A freestanding (100) thin film (t = 3.93 nm) of Cu (Fm3̄m) (22 atomic layers) was studied in r2SCAN, where its relaxed interlayer spacing (layers 1 and 2 from the top) equals 1.737 Å, its relaxed interlayer spacing (layers 2 and 3 from the top) equals 1.805 Å and its relaxed interlayer spacing (layers 3 and 4 from the top) equals 1.801 Å.